Calculations on a two-dimensional crystal of Sb₂Se₂Te [#160] (3-layer slab) with HSE06@PBE (remark: doubtful) yield an ionization energy of 4.37 eV.
Calculations on B₂NP(11-20) surface [#160] (5.8 Å thick layer) with HSE03 yield an ionization energy of 5.75 eV.